With harmonic transition-state theory on RPBE//rev-vdW-DF2, we obtain for HF* → F* + H* on F-precovered Mo(110) (10.7 F atoms/nm²) (slab cell with a surface area of 1.12 nm²) (remark: the layer rearranges into a higher form than its reference, and a lower one may exist; the layer has a lower arrangement that the search missed) a log10 of the site-normalized backward rate constant in s⁻¹ at unit coverages, 300 °C of -0.4.
Calculations on the loss of one H atom from adsorbed CH2ICO to the Ru(0001) surface, leaving CHICO* and H* with harmonic transition-state theory on rev-vdW-DF2 (remark: this method missed its lab check on barriers; only an estimate, as no saddle converged; a reactant or product has no intact minimum) yield a log10 of the site-normalized backward rate constant in s⁻¹ at unit coverages, 300 °C of 6.6.
Calculations on the reaction Si2H6* + Cl* → SiH3SiH2* + HCl* on Si-terminated hexagonal MoSi2(10-11) with harmonic transition-state theory on RPBE//rev-vdW-DF2 (remark: a bond is so stretched that an adsorbate may be little more than its pieces) yield a log10 of the site-normalized backward rate constant in s⁻¹ at unit coverages, 300 °C of 3.3.
Calculations on the reaction Si2* → 2 Si* on Si-terminated C54-TiSi2(111) with harmonic transition-state theory on r2SCAN+rVV10//rev-vdW-DF2 (remark: the same calculation in rev-vdW-DF2 missed its lab check on barriers; the surface itself rearranges; the saddle has no imaginary mode on a rigid slab) yield a log10 of the site-normalized backward rate constant in s⁻¹ at unit coverages, 300 °C of 10.8.
With harmonic transition-state theory on r2SCAN+rVV10//rev-vdW-DF2, we obtain for the surface reaction CH2CNCH2_ads → CH2N_ads + CH2C_ads at the Al-terminated (001) surface of θ-CuAl2 (remark: the same calculation in rev-vdW-DF2 missed its lab check on barriers; the barrier may be too low, as DFT didn't follow the whole path) a log10 of the site-normalized backward rate constant in s⁻¹ at unit coverages, 300 °C of 1.2.